Q: What does transition-state theory on optB88-vdW//r2SCAN+rVV10 give for the reaction [O]* + Mo(CO)6 → [O]Mo(CO)5* + CO at a full inhibitor layer of CF3COOH (bound by CF3COOH → C2OF3* + O* + ½ H2; 3.4 per nm²), less one molecule per cell, on W (110), bare (1.48 nm² cell, gas at 10 Pa) (remark: not checked against measurements; an upper limit; with estimated vibrations)?
A: The log10 γ (γ = reaction probability per collision) at 250 °C is -1.1.

Q: What does transition-state theory on r2SCAN+rVV10 give for the reaction O-H* + HfCl4 → O-HfCl3* + HCl on amorphous Si₂N₂O surface model with NH₂, OH and NH groups at respective areal densities of 1.7, 3.4 and 3.4 nm⁻² (1.18 nm² cell, gas at 10 Pa) (remark: this method missed its lab check on sticking probabilities; its edge-sharing tetrahedra may be unusually reactive; one patch of a glass that a learned potential made; the saddle may be that of another motion; the slab has a lower form)?
A: The log10 γ (γ = reaction probability per collision) at 250 °C is 0.0.